Formula & Space group & Theory & Absorption of a small sphere in water (400 to 700 nm) [μm²/μm³] & Absorption of a small sphere in water (700 to 1350 nm) [μm²/μm³] \\
\hline
tetragonal Ir$_{2}$CoTi & P4/mmm & DFT (r2SCAN) & 6.8 & 4.0 \\
monoclinic BiHgSb & P2$_{1}$/m & r²SCAN+rVV10 & 7.5 & 2.1 \\
hexagonal Ag$_{3}$Ca$_{3}$Sb$_{2}$As & P$\bar{6}$2m & DFT (r2SCAN) & 8.3 & 2.1 \\
hexagonal SnSc$_{4}$N$_{3}$ & P6$_{3}$/mmc & DFT (r2SCAN) & 23 & 7.5 \\